Simulation summary

r2SCAN+rVV10 predicts that adsorbed SiHCl₃ on bare W(110) (coverage 0.88 per nm², intact) (remark: at best metastable, as a reacted form is lower in r2SCAN+rVV10) has a shortest bond from adsorbate Cl to surface W of 2.80 angstrom, a largest change in d(Si–Cl) from the free to the adsorbed molecule of 0.017 angstrom and a largest change in d(Si–H) from the free to the adsorbed molecule of 0.002 angstrom.